Computed values

We ran r2SCAN on an O atom (bonded to 2 In and 1 Zn; 3.08 Å from the defect) at an O vacancy with one H 2.8 Å away (charge -1; as H on metal; the missing O was bonded to 3 In and 1 Ga; the metals nearest to the vacant site are Ga at 1.4 Å, In at 2.0 Å, In at 2.5 Å, In at 3.6 Å and Ga at 3.9 Å) in amorphous 3:1:1 indium-gallium-zinc oxide (remark: such values missed their lab check; a learned potential made the glass; metals trap two of the electrons, and in HSE06 such forms are almost never as stable as charge +1) and found that its ¹⁷O quadrupole coupling C_Q (eQV_zz/h) is 4.90 MHz and its electric field gradient asymmetry parameter is 0.56.
We ran TASK on V_Ga near the interface of SiO₂ on polar GaN surfaces (3.3-Å depth in GaN relative to interface 1, (0001) (Ga-polar) GaN face adjoining SiO₂, bonded to 4 N atoms) (remark: one site in one model; a metastable level in HSE06; the defect moves or rebonds away from this site; a broken-symmetry spin state; the same calculation in HSE06 missed its lab check) and found that its (+2/+1) charge transition level above the VBM of GaN is 0.10 eV.
When a free-standing (001) film of 6 cation layers cut from polar orthorhombic (Pca21) Hf0.5Zr0.5O2 (polar axis c, Hf and Zr in alternate planes, 1×2 cell, with 2 × (OH⁻ added on the positive face and H⁺ added on the negative face), doped with 2 Sm for Hf and 1 O vacancy per 53 Å² cell, dopants in the outermost cation layer at the polarization's positive face) is calculated with LDA on r2SCAN+rVV10 geometries (remark: not checked against measurements; includes a lasting rearrangement of the host; sensitive to the arrangement of H), the dopant-induced shift in the vacuum-level step ΔE_vac (P+ surface minus P− surface) is -0.29 eV.
When an O atom (bonded to 1 Ga and 3 Zn at 1.90 to 2.03 Å) in amorphous Ga-Zn oxide (Ga:Zn = 2:1) (defect-free, quenched sample 5) is calculated with r2SCAN with semicore states (remark: such values missed their lab check; a learned potential made the glass), the ¹⁷O quadrupole coupling C_Q (eQV_zz/h) is 1.30 MHz.
We ran r2SCAN on F in an interstitial position in trigonal Ni₂Al₃ in P3̄m1, trigonal (most stable site, F next to 2 Al, host Ni displaced off the lattice sites) (remark: rough, from a coarse k-mesh) and found that its relaxation volume is 5.9 Å³.
When the reaction Y-O + NH3 → Y-NH2 + H-O of one molecule with one Y-O bond in amorphous Y₂Si₂O₇ network (for cleavage of one typical Y–O bond of length 2.3 Å, Y center bound to 7 O, departing O bound to 1 Si and 3 Y, angles at O of 98°, 105° and 129° to the bond) is calculated with r2SCAN+rVV10 (remark: this method missed its lab check on reaction energies; a learned potential made the glass; other bonds change too; the search is unsure in glasses with a metal; the attacked bond doesn't fully break), the Gibbs energy of reaction Δ_rG (25 °C, all partial pressures 1 bar) is 2.42 eV, the Gibbs energy of reaction Δ_rG (400 °C, all partial pressures 1 bar) is 3.08 eV and the Gibbs energy of reaction Δ_rG (900 °C, all partial pressures 1 bar) is 3.90 eV.
We ran rev-vdW-DF2 on CCHCHC adsorbed on Rh(111) with a precoverage of 4.0 CO nm⁻² (lateral cell area: 1.01 nm²) and found that its d_min(C–Rh), adsorbate C to surface Rh is 1.96 angstrom, its length of the longest C-C bond within the adsorbed species is 1.46 angstrom and its d_C–H of the adsorbed species is 1.09 angstrom.
We ran HSE06 on diffusion of the pair of substitutional As and a vacancy on Si sites along the Σ3 (111)[1-10] symmetric tilt grain boundary in diamond-cubic Si (charge state q = 0) (remark: not checked against measurements) and found that its diffusion barrier along [11̄0] is 1.13 eV, its diffusion barrier along [112̄] is 1.13 eV, its minimum migration barrier over directions, relative to the bulk value is -0.05 eV and its migration barrier in the easiest direction minus the bulk's, plus the segregation energy is -0.07 eV.
We ran HSE06 on P on Ge's site with added H near the interface of pseudomorphic Si0.5Ge0.5 on Si(001) (3.5 Å into the Si0.5Ge0.5 from interface 1) (remark: one site in one model; shallow levels aren't counted; the passivant doesn't stay bonded at the defect) and found that its stable charge state q for E_F anywhere in the Si₀.₅Ge₀.₅ band gap is 0.00 e.
We ran PBEsol on rescaled r2SCAN geometries on the V_Ti–S complex in tetragonal dititanium nitride (Ti₂N) in P4₂/mnm, tetragonal (S coordinated by 5 Ti and 4 N, vacancy formation energy included, S from H₂S releasing H₂, removed Ti referenced to elemental Ti) (remark: not checked against measurements) and found that its solution energy without ZPE correction is 2.58 eV and its E_sol incl. r2SCAN ZPE is 2.51 eV.
We ran r2SCAN on Ag replacing Ga in CuAu-I ordered InGaAs₂ (ordered alloy, ground-state structure in each charge state) (remark: the spin is unsure; not checked against measurements) and found that its relaxation volume ΔV_rel of the 0 charge state is 4.7 Å³, its rate of change of formation energy with (001) in-plane biaxial tensile strain at charge 0 is -125 meV/% and its strain coefficient of the formation energy under uniaxial tensile stress along [100] of the tetragonal cell, charge 0 is -61 meV/%.
When manganese substituted on a Si site at the CSL interface between C54-type TiSi₂(001) and Ti-terminated TiN(111) (substituting on the most open Si site, one solute atom per 1.38 nm², matched at 7:19 surface cells, rotated by 4.2°, TiN strained by -3.1% and -3.6%, with a the shortest axis and c the longest) is calculated with r2SCAN (remark: not checked against measurements; an idealized interface, with no sites tried inside the TiN; may depend strongly on the coverage; the host has moments that may be an artifact; the interface was relaxed in a higher electronic state; the solute relaxes over 1 Å off that site), the E_seg relative to a substitutional site in bulk TiSi₂ (negative if bound) is -0.58 eV.
We ran transition-state theory on HSE06-D3(BJ)//r2SCAN+rVV10 on the ligand transfer F* + HBr → Br* + HF, which hands Br to a top In atom (originally bonded to 6 F) on InF3(01-12) (1.17 nm² cell) (remark: r2SCAN+rVV10 missed its lab check on barriers) and found that its log10 of the rate of passing over the activation barrier in s⁻¹ per available site, gas reactant at 1 Torr, 250 °C is 4.6, its log10 of the rate of passing over the activation barrier in s⁻¹ per available site, gas reactant at 1 Torr, 350 °C is 4.3, its log10 of the rate constant (s⁻¹) from the adsorbed state at 150 °C is 11.3, its log10 of the rate constant (s⁻¹) from the adsorbed state at 250 °C is 11.5 and its log10 of the rate constant (s⁻¹) from the adsorbed state at 350 °C is 11.7.
When Ru in Fm-3m (in biaxial tension in (111), equal strains in the plane, free along its normal) is calculated with r2SCAN (remark: run without spin, though a magnetic state lies lower at the highest stress), the Ru–Ru bond length (most elongated bond, biaxial strain ε = 0%) is 2.676 angstrom, the Ru–Ru bond length (most elongated bond, biaxial strain ε = 0.8%) is 2.698 angstrom and the Ru–Ru bond length (most elongated bond, biaxial strain ε = 2%) is 2.730 angstrom.
We ran ωB97M-V/C-PCM//B3LYP-D4 on the oxidation of the Si–H bond in the silicon cluster model Si(SiH₃)F₂–H by aqueous H₂SO₅ (microsolvated by 3 additional waters, 1 M etchant with its components preassociated, oxidation via a stepwise route) (remark: this method missed its lab check) and found that its ΔG‡(25 °C, largest rise from reactants or any earlier minimum) is 112.2 kJ mol⁻¹ and its log10 of the reaction rate per bond in 1/s from the Eyring equation at 25 °C with the preassociated etchant complex at 1 M is -6.9.
We ran LAK on r2SCAN geometries on an O atom (bonded to 1 In, 1 Ga and 2 Zn; 3.68 Å from the defect) at an O vacancy (charge 0; the missing O was bonded to 1 Ga and 2 Zn; nearest metals Ga at 1.5 Å, Zn at 1.7 Å, Zn at 2.2 Å, Zn at 3.1 Å and Zn at 3.2 Å) in amorphous 1:1:4 indium-gallium-zinc oxide (remark: such values missed their lab check; a learned potential made the glass) and found that its ¹⁷O quadrupole coupling C_Q (eQV_zz/h) is 2.58 MHz.
When a Ga atom (bonded to 4 O; to 5 O without the defect; 1.65 Å from the defect) at an O vacancy (charge 0; the missing O was bonded to 3 Ga; nearest metals Ga at 1.6 Å, Ga at 1.7 Å, Ga at 2.1 Å, Zn at 2.8 Å and Ga at 3.0 Å) in amorphous Ga-Zn oxide (Ga:Zn = 5:1) is calculated with r2SCAN (remark: such values missed their lab check; a learned potential made the glass), the ⁷¹Ga C_Q is 22.9 MHz and the electric field gradient asymmetry parameter is 0.48.
When the gas-phase dissociative ionization e⁻ + ScH(NEtMe)2 → Sc(NEtMe)2⁺ (rearranged) + H + 2 e⁻ is calculated with r2SCAN-D4//ωB97X-D3(BJ) (remark: not checked against measurements), the thermochemical threshold at 0 K is 7.85 eV.
When Mg in an interstitial position in trigonal tungsten hemicarbide (W₂C) in P3̄1m, trigonal is calculated with RPBE on r2SCAN geometries (remark: not checked against measurements), the heat of solution of Mg from bulk magnesium is 5.73 eV.
When the gas-phase abstraction HfI4 + SiCl3 → HfI3 + SiCl3I is calculated with transition-state theory with Eckart tunneling on r2SCAN-D4//ωB97X-D3(BJ) (remark: not checked against measurements; part of the path wasn't followed, so the barrier may be higher; strong spin-orbit coupling is left out), the base-10 logarithm of the limiting high-pressure rate constant k_∞ in cm³ molecule⁻¹ s⁻¹ at 100 °C is -17.5, the base-10 logarithm of the limiting high-pressure rate constant k_∞ in cm³ molecule⁻¹ s⁻¹ at 200 °C is -16.7, the base-10 logarithm of the limiting high-pressure rate constant k_∞ in cm³ molecule⁻¹ s⁻¹ at 300 °C is -16.3 and the base-10 logarithm of the limiting high-pressure rate constant k_∞ in cm³ molecule⁻¹ s⁻¹ at 400 °C is -16.0.
We ran HISS on O interstitial near the amorphous HfO₂/amorphous Al₂O₃ interface (1.7 Å past interface 1 into the amorphous Al₂O₃, for q = +2 bound to 2 Al + 1 Hf, for q = -2 bound to 3 Al, E_F at the a-HfO₂ valence-band edge, reference O₂ molecules) (remark: one site in one model; the defect moves or rebonds away from this site; not checked against measurements) and found that its formation energy for a defect charge of +2 is -2.11 eV.
When a substrate-free layer, 1.16 nm thick, parallel to the (101) plane of tetragonal Al₃Hf in I4/mmm, tetragonal (D0_22, 13-layer slab, both surfaces Al-terminated, cleavage plane 0.90 Å above the next Al plane, T = 300 K, transport along [11̄1̄]) is calculated with RPBE on rescaled r2SCAN geometries (remark: not checked against measurements; partly reconstructed from the ideal cut), the ballistic Landauer conductance per unit width at μ − E_F = -0.2 eV is 6.87 G₀/nm, the ballistic Landauer conductance per unit width at μ − E_F = -0.1 eV is 6.24 G₀/nm, the ballistic Landauer conductance per unit width at μ − E_F = +0.1 eV is 4.25 G₀/nm and the ballistic Landauer conductance per unit width at μ − E_F = +0.2 eV is 3.56 G₀/nm.
We ran LAK on r2SCAN+rVV10 geometries on γ-InSe (R3m) with Ge on 2% of the In sites (3.4×10²⁰ cm⁻³) (bulk layered crystal, periodic array of neutral dopants, site beside 3 Se and 1 In (in its layer's upper half, along z), at the undoped r2SCAN+rVV10 lattice, site symmetry 3m, no spin-orbit coupling) (remark: not checked against measurements; another form is close in energy, and other methods may prefer it; the conduction band edge is ill-defined) and found that its shift of the lowest majority-spin component of the split CBM relative to the undoped CBM is -0.457 eV, its spectral weight of the lowest sublevel of the split conduction band edge (majority spin) is 31 %, its doping-induced shift of the second-lowest sublevel of the split conduction band edge (majority spin) is 0.133 eV and its spectral weight of the second-lowest CBM-derived level (majority spin) is 68 %.
We ran HSE06 on r2SCAN+rVV10 geometries on antipolar orthorhombic (Pbca) ZrO2 with N on 1.56% of the anion sites and F on 1.56% of the anion sites (unstrained Zr₃₂O₆₂NF supercell) (remark: not checked against measurements) and found that its HOMO energy relative to the polar Pca2_1 phase, anion-aligned is 0.09 eV and its conduction band edge relative to that of the polar Pca21 phase, with levels aligned at the anions is -0.16 eV.